Calculated properties

Task: estimate the RPBE result for a 5-atom Sb cluster supported on H-covered Ru(0001) (one full layer of H, all in fcc hollows) (most stable cluster geometry obtained, surface reaction not included) (remark: the same calculation in r2SCAN+rVV10 missed its lab check; a larger cell may hold a lower, longer shape).
Answer: energy released per atom on forming the adsorbed cluster from free gas-phase atoms (positive if exothermic) 2.42 eV and reaction energy for dissociation into adsorbed fragments of 3 and 2 atoms -0.62 eV

Task: estimate the r²SCAN+rVV10 in VASP result for In_4 cluster on 1L-MoSe2 (most stable cluster geometry obtained, surface reaction not included) (remark: this method missed its lab check).
Answer: energy released per atom on forming the adsorbed cluster from free gas-phase atoms (positive if exothermic) 1.76 eV

Task: estimate the HSE06+D3(BJ)//r²SCAN+rVV10 result for Cu_6 on unpassivated Si(100) p(2×2) (buckled-dimer reconstruction) (most stable cluster geometry obtained, surface reaction not included) (remark: the same calculation in r2SCAN+rVV10 missed its lab check).
Answer: energy released per atom on forming the adsorbed cluster from free gas-phase atoms (positive if exothermic) 3.18 eV and reaction energy for dissociation into adsorbed fragments of 4 and 2 atoms 0.12 eV

Task: estimate the PBEsol result for a 2-atom Nb cluster on bare InP(110) (lowest form found, including any reaction with the surface) (remark: the same calculation in r2SCAN+rVV10 missed its lab check; an atom lies within the surface; the lowest form lies wholly beneath the top layer; it reacts with the surface, and a lower structure may well be missing; the program warned about an electronic state).
Answer: energy released per atom on forming the adsorbed cluster from free gas-phase atoms (positive if exothermic) 7.08 eV